DFT results

MgZr(BO3)2 (R-3, rhombohedral)
functional: DFT (r2SCAN)
rms thermal displacement of O atoms parallel to c at 298 K: 0.086 Å
u_rms of O perpendicular to c at 298 K: 0.070 Å

LaZnF5 (C2/c, monoclinic)
functional: DFT (r2SCAN)
u_rms(F) along a at 298 K: 0.162 Å
rms vibrational amplitude of F in the b direction at 298 K: 0.164 Å
rms thermal displacement of F atoms parallel to c at 298 K: 0.164 Å

MgSnTeO6 (P321, trigonal)
functional: DFT (r2SCAN)
rms thermal displacement of Mg atoms parallel to c at 298 K: 0.076 Å
u_rms of Mg perpendicular to c at 298 K: 0.076 Å
rms thermal displacement of Sn atoms parallel to c at 298 K: 0.062 Å
u_rms of Sn perpendicular to c at 298 K: 0.056 Å
rms thermal displacement of Te atoms parallel to c at 298 K: 0.059 Å
u_rms of Te perpendicular to c at 298 K: 0.051 Å

KFe(SO4)2·H2O (P21/m)
functional: r2SCAN+U
u_rms(K) along a at 298 K: 0.123 Å
rms vibrational amplitude of K in the b direction at 298 K: 0.153 Å
rms thermal displacement of K atoms parallel to c at 298 K: 0.155 Å
u_rms(Fe) along a at 298 K: 0.105 Å
rms vibrational amplitude of Fe in the b direction at 298 K: 0.082 Å
rms thermal displacement of Fe atoms parallel to c at 298 K: 0.101 Å

Ag2In2GeS6 (Cc, monoclinic)
functional: DFT (r2SCAN)
u_rms(Ge) along a at 298 K: 0.097 Å
rms vibrational amplitude of Ge in the b direction at 298 K: 0.108 Å
rms thermal displacement of Ge atoms parallel to c at 298 K: 0.098 Å
u_rms(S) along a at 298 K: 0.121 Å
rms vibrational amplitude of S in the b direction at 298 K: 0.130 Å
rms thermal displacement of S atoms parallel to c at 298 K: 0.125 Å

ZnMn(CO3)2 (R-3, rhombohedral)
functional: r2SCAN+U
rms thermal displacement of Zn atoms parallel to c at 298 K: 0.087 Å
u_rms of Zn perpendicular to c at 298 K: 0.080 Å
rms thermal displacement of Mn atoms parallel to c at 298 K: 0.084 Å
u_rms of Mn perpendicular to c at 298 K: 0.081 Å
rms thermal displacement of C atoms parallel to c at 298 K: 0.081 Å
u_rms of C perpendicular to c at 298 K: 0.072 Å

Ta2Sb2S7 (Imm2, orthorhombic)
functional: r2SCAN+rVV10
u_rms(S) along a at 298 K: 0.085 Å
rms vibrational amplitude of S in the b direction at 298 K: 0.092 Å
rms thermal displacement of S atoms parallel to c at 298 K: 0.118 Å

BaY2ZnO5 (Pnma)
functional: DFT (r2SCAN)
u_rms(Ba) along a at 298 K: 0.084 Å
rms vibrational amplitude of Ba in the b direction at 298 K: 0.082 Å
rms thermal displacement of Ba atoms parallel to c at 298 K: 0.093 Å
u_rms(Y) along a at 298 K: 0.061 Å
rms vibrational amplitude of Y in the b direction at 298 K: 0.064 Å
rms thermal displacement of Y atoms parallel to c at 298 K: 0.064 Å

BaYMn2O5 (P4/nmm, tetragonal)
functional: r2SCAN+U
rms thermal displacement of O atoms parallel to c at 298 K: 0.102 Å
u_rms of O perpendicular to c at 298 K: 0.084 Å

Gd2WO6 (P212121)
functional: DFT (r2SCAN)
u_rms(Gd) along a at 298 K: 0.071 Å
rms vibrational amplitude of Gd in the b direction at 298 K: 0.070 Å
rms thermal displacement of Gd atoms parallel to c at 298 K: 0.070 Å
u_rms(W) along a at 298 K: 0.061 Å
rms vibrational amplitude of W in the b direction at 298 K: 0.062 Å
rms thermal displacement of W atoms parallel to c at 298 K: 0.062 Å

Na3Sr2TaO6 (C2/m)
functional: DFT (r2SCAN)
u_rms(Ta) along a at 298 K: 0.061 Å
rms vibrational amplitude of Ta in the b direction at 298 K: 0.063 Å
rms thermal displacement of Ta atoms parallel to c at 298 K: 0.071 Å
u_rms(O) along a at 298 K: 0.082 Å
rms vibrational amplitude of O in the b direction at 298 K: 0.084 Å
rms thermal displacement of O atoms parallel to c at 298 K: 0.086 Å

Mn5Si3-type pentatitanium trisilicide
functional: DFT (r2SCAN)
rms thermal displacement of Ti atoms parallel to c at 298 K: 0.066 Å
u_rms of Ti perpendicular to c at 298 K: 0.063 Å
rms thermal displacement of Si atoms parallel to c at 298 K: 0.080 Å
u_rms of Si perpendicular to c at 298 K: 0.062 Å